{"compound": "ordered Ga₀.₅Al₀.₅P₀.₇₅As₀.₂₅", "space_group": "Cm", "system": "under uniaxial strain of +1.5% in the [001] direction", "method": "DFT (PBE)", "unit-cell parameter a [Å]": 14.61, "cell length b [Å]": 3.907, "cell parameter along the c axis [Å]": 6.897, "mass density [g/cc]": 3.455, "mean distance to the closest neighbouring atom [Å]": 2.401, "minimum first-shell distance around Ga [Å]": 2.401}
{"compound": "ordered In₀.₂₅Ga₀.₇₅Se₀.₅S₀.₅", "space_group": "P3m1", "system": "[11̄00] axis strained by +3%, remaining dimensions unchanged", "method": "MACE-MPA-0+D3(BJ) (machine-learned potential)", "strain energy [meV atom⁻¹]": 5.578, "axial stress under uniaxial loading (tensile positive) [GPa]": 2.361}